Simulation summary

| Formula | Space group | Method | Energy of mixing ΔE_mix (reference states: Ba2AuP and Ba2AuAs, both in space group Fm-3m) [meV per atom] |
|---|---|---|---|
| As1 Au3 Ba6 P2 | Immm, #71 | SOGGA11 | 0.067 |